| Formula | Symmetry | System | Theory | Remark | Result |
|---|---|---|---|---|---|
| cubic Y-Ir-Al compound Y4IrAl | F-43m, No. 216 | Ir-193 Mossbauer data | DFT-r2SCAN | - | Ir quadrupole splitting 4.32 mm/s; electric field gradient Vzz at Ir 28.0 ×10²¹ V/m²; ηQ(Ir) 0.00 |
| tetragonal palladium gold antimonide (PdAuSb) | I4mm, No. 107 | Au-197 Mossbauer data | DFT-r2SCAN | - | Au quadrupole splitting -1.39 mm/s; electric field gradient Vzz at Au -13.1 ×10²¹ V/m²; ηQ(Au) 0.00 |
| amorphous Al0.8Nd0.2O1.5 on GaN | - | - | r²SCAN with hybrid band edges | a learned potential made the glass; 4f levels left out; this method missed its lab check | VBO (barrier for holes) 1.303 eV |
| NbAuB | Cmcm | - | DFT-r2SCAN | - | electric field gradient Vzz at Au -3.00 ×10²¹ V/m²; ηQ(Au) 0.41 |
| Li4PdIrO6 | C2 | 193Ir Mössbauer spectrum | DFT-r2SCAN | - | Ir quadrupole splitting -4.10 mm/s; electric field gradient Vzz at Ir -26.5 ×10²¹ V/m²; ηQ(Ir) 0.07 |
| tetragonal Zr-Mn-Cu compound Zr4MnCu3 | P4/mmm, No. 123 | - | r²SCAN + SOC | - | magneto-crystalline anisotropy energy density K_MCA -0.13 MJ/m³; magnetic anisotropy ΔE -0.12 meV per magnetic atom |
| KOsONBr5 | P-1 | - | r²SCAN+rVV10 | - | electric field gradient Vzz at Os -31.1 ×10²¹ V/m²; ηQ(Os) 0.02 |
| orthorhombic Sr-La-Ag-Au compound SrLaAgAu | Amm2, No. 38 | - | DFT-r2SCAN | - | absolute value of the nuclear quadrupole coupling constant of gold 222 MHz; highest Au NQR frequency 126 MHz |
| Ba2NiIn | Cm | - | r²SCAN+rVV10 | - | absolute value of the nuclear quadrupole coupling constant of indium 187 MHz; highest In NQR frequency 28.6 MHz |
| tetragonal Au-Zn compound Au4Zn | I4/m, No. 87 | Au-197 Mossbauer data | DFT-r2SCAN | - | Au quadrupole splitting -0.54 mm/s; electric field gradient Vzz at Au -4.80 ×10²¹ V/m²; ηQ(Au) 0.61 |
| monoclinic lithium hexatitanate (Li2Ti6O13) | C2/m, No. 12 | - | DFT-r2SCAN | - | S_vib(50 K) 13 J/(mol K) |
| monoclinic hafnium oxide | P2_1/c, No. 14 | N_O, site 4e at 0.43 0.17 0.66, in the growth that favours it most | r²SCAN with HSE06 band edges | - | energy of defect formation with the Fermi level at the gap centre 1.68 eV |
| rhombohedral potassium yttrium telluride (KYTe2) | R-3m, No. 166 | - | r²SCAN + SOC | - | σ/τ at zero doping and T = 600 K 1.5e-05 ×10¹⁸ per Ω m s |
| Mg3Ir3Ga2B | P-62m | 193Ir Mössbauer spectrum | DFT-r2SCAN | - | Ir quadrupole splitting 2.24 mm/s; electric field gradient Vzz at Ir 14.3 ×10²¹ V/m²; ηQ(Ir) 0.29 |
| orthorhombic Al5P3S3 | Pmm2, No. 25 | - | r²SCAN + SOC | - | σ/τ at zero doping and T = 900 K 4.6e-05 ×10¹⁸ per Ω m s |
| monoclinic manganese platinum sulfide (MnPtS4) | C2/m, No. 12 | - | DFT-r2SCAN | - | Neel temperature 108 K; T_ord (mean field) 181 K; θCW -10 K; spin-wave bandwidth 53 meV; lowest magnon propagation speed 3.1 km s⁻¹ |
| orthorhombic Fe-Rh-Ga compound Fe2Rh5Ga | Pbam, No. 55 | - | r²SCAN + SOC | - | local orbital moment on Fe for spin quantisation along the a axis 0.060 μ_B; Fe orbital moment for magnetization along the b axis 0.060 μ_B |
| tetragonal magnesium mercury telluride (MgHgTe2) | I-42d, No. 122 | Gd_Hg | r²SCAN+rVV10 with HSE06 band edges | further charges may be stable; 4f levels left out | charge-state transition level (+1/-1) referenced to the VBM 1.58 eV; charge-state transition level (+1/-1) under the CBM 0.05 eV |
| P42/n Hf3Ge(100) on Cmc21 SrBi2Ta2O9(100) | - | - | r²SCAN+rVV10 | - | interface dipole Δ 1.10 eV |
| orthorhombic lead thulium sulfide (PbTm2S4) | Pnma, No. 62 | - | DFT-r2SCAN | 4f levels left out | calculated band-gap energy (incl. SOC) 2.22 eV; calculated lowest direct bandgap including spin-orbit interaction 2.45 eV |
| orthorhombic Sr-Ir-Ga compound SrIrGa3 | Cmcm, No. 63 | - | DFT-r2SCAN | - | absolute value of the nuclear quadrupole coupling constant of iridium 184 MHz; highest Ir NQR frequency 101 MHz |
| monoclinic Sc-Co-Ag compound Sc8CoAg2 | C2/m, No. 12 | - | DFT-r2SCAN | - | spin-wave stiffness constant D 516 meV Å²; micromagnetic exchange stiffness 0.79 pJ/m |
| monoclinic LiAsSe2 | Cc, No. 9 | - | DFT-r2SCAN | - | one-dimensional rms displacement of Li atoms at 298 K 0.191 Å; one-dimensional rms displacement of As atoms at 298 K 0.118 Å; one-dimensional rms displacement of Se atoms at 298 K 0.126 Å |
| triclinic Li4Fe3Sb(PO4)4 | P1, No. 1 | - | r²SCAN+U | - | magnetic moment 0.11 μB per atom |
| orthorhombic Sc-Rh-Cu-Au compound ScRhCuAu | Pmmm, No. 47 | Au-197 Mossbauer data | DFT-r2SCAN | - | Au quadrupole splitting 2.00 mm/s; electric field gradient Vzz at Au 18.6 ×10²¹ V/m²; ηQ(Au) 0.28 |
| monoclinic IrSbAs | P2_1/c, No. 14 | - | DFT-r2SCAN | - | electric field gradient Vzz at Ir 19.5 ×10²¹ V/m²; ηQ(Ir) 0.42; absolute value of the nuclear quadrupole coupling constant of iridium 386 MHz; highest Ir NQR frequency 198 MHz |
| tetragonal Sc-Mg-Ag-Au compound Sc2Mg3Ag2Au | P-4m2, No. 115 | - | DFT-r2SCAN | - | absolute value of the nuclear quadrupole coupling constant of gold 40.4 MHz; highest Au NQR frequency 20.2 MHz |
| hexagonal chromium aluminum carbide (Cr3AlC2) | P6_3/mmc, No. 194 | - | r²SCAN + SOC | - | magneto-crystalline anisotropy energy density K_MCA -0.24 MJ/m³; magnetic anisotropy ΔE -0.032 meV per magnetic atom |
| hexagonal Bi3(TeO6)(BO3) | P6_3, No. 173 | Co_Te | r²SCAN with HSE06 band edges | further charges may be stable | charge-state transition level (+3/+2) referenced to the VBM 0.23 eV |
| SnTa2O6 | C2/c | Ta on Sn's site, in the growth that favours it most | r²SCAN with HSE06 band edges | further charges may be stable | formation energy at the VBM for charge state +2 -0.18 eV |
| rhombohedral perovskite lanthanum aluminate | - | N_O-V_Al complex | PBE0 | N_O–v_Al(+5) may not be converged; the host may rearrange around N_O–v_Al(+4) | charge-state transition level (+5/+4) referenced to the VBM 0.96 eV |
| Y3Pt | Cmcm | - | DFT-r2SCAN | - | electric field gradient Vzz at Pt 35.4 ×10²¹ V/m²; ηQ(Pt) 0.13 |